DFT results

[HSE06 hybrid DFT] LaY4Al5 (P4/mmm), neutral Y vacancy (site 1 of 2), 40-atom cell: density of states within about 0.4 eV of the Fermi level = 0.427 states/eV per atom
[DFT (PBEsol)] AlB2-type yttrium diboride (P6/mmm): density of states within about 0.4 eV of the Fermi level = 0.347 states/eV per atom
[HSE06 hybrid DFT] rhombohedral PtPd2CoSe6 (R-3): density of states within about 0.4 eV of the Fermi level = 0.367 states/eV per atom, shear modulus (Hill average) = 24.02 GPa, Young's modulus (Hill average) = 64.62 GPa, elastic constant C11 = 134.1 GPa, elastic constant C12 = 58.34 GPa, elastic constant C13 = 48.17 GPa
[optB88-vdW] SnGe11 (Cm), Bi substituting for Sn, 1 in 4: density of states within about 0.4 eV of the Fermi level = 0.136 states/eV per atom
[r2SCAN meta-GGA] tetragonal Y4P3Se (I4/mmm), P_i^{×} defect, 32-site supercell: density of states within about 0.4 eV of the Fermi level = 0.239 states/eV per atom
[DFT (PBEsol)] tetragonal Mo2W4VTa (P-4m2): density of states within about 0.4 eV of the Fermi level = 0.457 states/eV per atom
[DFT (PBEsol)] tetragonal Mn4HfP2 (P42/mnm): density of states within about 0.4 eV of the Fermi level = 0.917 states/eV per atom, shear modulus (Hill average) = 118.6 GPa, Young's modulus (Hill average) = 309.4 GPa, elastic constant C11 = 365.8 GPa, elastic constant C12 = 218.4 GPa, elastic constant C13 = 187.1 GPa
[OFR2] rhombohedral ordered Hf0.5Ti0.5N (R-3m), C_N defect, site fraction 1/14: density of states within about 0.4 eV of the Fermi level = 0.381 states/eV per atom
[DFT (PBEsol)] orthorhombic Cd3SnTeSe3 (Fmm2): density of states within about 0.4 eV of the Fermi level = 0.183 states/eV per atom
[BLYP] trigonal In2Pd4Mg3 (P-3m1), Pd_In^{×} defect, 36-site supercell: density of states within about 0.4 eV of the Fermi level = 0.356 states/eV per atom
[r²SCAN+SOC] monoclinic Ga7InN7As (Pm): density of states within about 0.4 eV of the Fermi level = 0.054 states/eV per atom
[DFT (PBEsol)] Ba4PoI4 (C2/m), Te substituting for I (5-fold site), 1 in 12: density of states within about 0.4 eV of the Fermi level = 0.436 states/eV per atom
[r2SCAN meta-GGA] tetragonal Mn4NbP2 (P42/mnm), (001)-oriented surface, 5.4 Å thick: density of states within about 0.4 eV of the Fermi level = 1.085 states/eV per atom
[r2SCAN meta-GGA] trigonal Ti3Zr3GeSi2 (P31m), Hf_Ti defect, site fraction 1/9: density of states within about 0.4 eV of the Fermi level = 0.670 states/eV per atom
[WC] tetragonal Pd2PtTi (P4/mmm) (remark: doubtful: the average over energy may be far from the value at the Fermi level itself, and can even change the other way): density of states within about 0.4 eV of the Fermi level = 0.717 states/eV per atom
[HSE06 hybrid DFT] chromium aluminum carbide MAX phase, Re_Al defect, site fraction 1/8: density of states within about 0.4 eV of the Fermi level = 0.289 states/eV per atom, spin polarisation near the Fermi level = -0.13 %, net spin moment of the cell = 25.53 μB, largest spin moment on one atom = 2.405 μB
[DFT (PBEsol)] rhombohedral NiPdCo3 (R3m), Fe_Co defect (next to 9 Co and 3 Ni), with 4.76% iron: density of states within about 0.4 eV of the Fermi level = 1.119 states/eV per atom, spin polarisation near the Fermi level = -62.61 %, largest spin moment on one atom = 2.729 μB
[rMS-RPBEl] Pa3As4 (I-43d), neutral As vacancy, 28-atom cell: density of states within about 0.4 eV of the Fermi level = 1.714 states/eV per atom
[r²SCAN+D3(BJ)-ATM] orthorhombic RuMgO4 (Pnc2): density of states within about 0.4 eV of the Fermi level = 0.621 states/eV per atom
[DFT-LDA] L12 Ru3Nb, Rh_Nb defect, site fraction 1/8: density of states within about 0.4 eV of the Fermi level = 1.061 states/eV per atom
[r2SCAN meta-GGA] trigonal W4Ti2CN5 (P3m1), B_C defect, site fraction 1/4: density of states within about 0.4 eV of the Fermi level = 0.431 states/eV per atom
[r2SCAN meta-GGA] Au3In4Sn2 (P-3m1), Al substituting for Sn, 1 in 8: density of states within about 0.4 eV of the Fermi level = 0.319 states/eV per atom
[HSE06 hybrid DFT] L11 AgPd (R-3m), V_Ag^{×} defect, 32-site supercell: density of states within about 0.4 eV of the Fermi level = 0.346 states/eV per atom
[HSE06 hybrid DFT] WMo7 (R-3m), Nb substituting for Mo (site 1 of 3), 1 in 28: density of states within about 0.4 eV of the Fermi level = 0.430 states/eV per atom
[DFT (PBEsol)] trigonal IrWNbO9 (P3), N_O defect (next to 1 Ir and 1 W), site fraction 1/27 (remark: doubtful: the cell isn't fully relaxed): density of states within about 0.4 eV of the Fermi level = 0.338 states/eV per atom
[sX-LDA] tetragonal AgNi2Sc (P4/mmm): density of states within about 0.4 eV of the Fermi level = 0.349 states/eV per atom
[r2SCAN meta-GGA] La2Cu2AsP (C2/m): density of states within about 0.4 eV of the Fermi level = 0.580 states/eV per atom, energy of mixing from LaCuP and LaCuAs in the P63/mmc structure = 1.162 meV/atom
[rVV10] trigonal TiHfSe2Te2 (P3m1): density of states within about 0.4 eV of the Fermi level = 0.450 states/eV per atom
[r2SCAN meta-GGA] monoclinic Mo2Sn2S7Te (Cm), Nb_Mo defect, site fraction 1/6: density of states within about 0.4 eV of the Fermi level = 0.368 states/eV per atom
[HSE06 hybrid DFT] rock-salt HfN (Fm-3m), As substituting for N, 1 in 27: density of states within about 0.4 eV of the Fermi level = 0.256 states/eV per atom
[HSE06 hybrid DFT] tetragonal SnIn4Ag3Sr2 (P-4m2), V_Ag^{×} defect (5-fold site), 30-site supercell: density of states within about 0.4 eV of the Fermi level = 0.374 states/eV per atom
[r2SCAN meta-GGA] hexagonal Ta3CN2 (P-6m2), Si_C defect, with 25% silicon: density of states within about 0.4 eV of the Fermi level = 0.308 states/eV per atom